{"formula": "GeSe₂", "sg": "I-42d, no. 122", "case": "substitutional zinc impurity at the germanium site, substituted fraction x = 1/10", "xc": "r²SCAN+rVV10", "remark": "doubtful: the moment doesn't fit the electron count, so bands are partly filled on this k-mesh", "net spin moment of the cell [μB]": 1.772, "largest spin moment on one atom [μB]": 0.172}
{"formula": "monoclinic CaC₂-III", "case": "substitutional boron impurity at the carbon site (5-fold site), substituted fraction x = 1/16", "xc": "TM", "net spin moment of the cell [μB]": 1, "largest spin moment on one atom [μB]": 0.333}
{"formula": "Ag2CdSiS3Te", "sg": "Cm", "case": "Br substituting for Te, 1 in 4", "xc": "GGA-PBEsol", "remark": "doubtful", "net spin moment of the cell [μB]": 0.164, "largest spin moment on one atom [μB]": 0.026}
{"formula": "CuSr₂O₂Cl", "sg": "R-3m, no. 166", "case": "substitutional nitrogen impurity at the oxygen site, substituted fraction x = 1/8", "xc": "r²SCAN+D4", "net spin moment of the cell [μB]": 1, "largest spin moment on one atom [μB]": 0.435}
{"formula": "Al₆GaBN₈", "sg": "F-43m, no. 216", "case": "neutral interstitial lithium atom, 32-atom supercell", "xc": "r²SCAN", "remark": "doubtful", "net spin moment of the cell [μB]": 0.108, "largest spin moment on one atom [μB]": 0.048}
{"formula": "NpNa₅O₆", "sg": "C2/m, no. 12", "case": "neutral neptunium-on-sodium antisite defect (site 2 of 3), 36-atom supercell", "xc": "HLE17", "net spin moment of the cell [μB]": 6.001, "largest spin moment on one atom [μB]": 2.858}
{"formula": "AgFeI4", "sg": "I-4", "case": "neutral Fe vacancy, 30-atom cell", "xc": "GGA-PBEsol", "remark": "not the ground state", "net spin moment of the cell [μB]": 19, "largest spin moment on one atom [μB]": 3.448}
{"formula": "Mg2GeO4", "sg": "Fd-3m", "case": "Pd substituting for Ge, 1 in 8", "xc": "r²SCAN+D3(BJ)", "net spin moment of the cell [μB]": 4, "largest spin moment on one atom [μB]": 1.683}